Calculated properties

AlGa5N6 (P-6m2) by PBE+D3(BJ) -> atomic volume 15.4 Å³/atom
bismuth (Bi) (P4/nmm) by WC -> D(E) averaged from about 0.4 eV below to about 0.4 eV above EF 0.572 states/eV per atom